1. amorphous HfO2 with 6.7 OH per nm², then modified (OH replaced by F: 5.0 per nm²), recoil ejection of HfF from the surface, kick along the outward normal to the group HfF as a whole, which has 3 Hf-O and 2 Hf-F bonds to the surface and whose Hf lies 1.91 Å below the highest atom, 1.19 nm² cell at 0 K: DFT-r2SCAN (remark: a learned potential made the glass) mean Hf-O bond length between it and the substrate before the kick 2.06 angstrom, mean Hf-F bond length between it and the substrate before the kick 2.14 angstrom, Hf-F bond distance internal to the group, pre-kick 1.92 angstrom, Σq_Bader of the group before the kick 1.99 e, pre-kick Bader charge of the kicked Hf 2.69 e, mean partial charge from Bader analysis on the fluorine attached to it before momentum transfer -0.76 e